First-principles data

| Formula | Space group | Case | Method | First inflection of the O K edge with a whole hole [eV] | First peak of the O K edge with a whole hole [eV] | Cross-section at the first peak of the O K edge with a whole hole [Mb] | Tallest peak of the O K edge with a whole hole [eV] |
|---|---|---|---|---|---|---|---|
| K2NiF4-type distrontium titanate | - | element: O, hole: whole | r²SCAN, with a whole hole | 530.0 | 531.2 | 0.446 | 535.8 |
| PbGaO(BO3) | Pnma, no. 62 | element: O, hole: whole | r²SCAN, with a whole hole | 532.5 | 534.6 | 1.046 | 534.6 |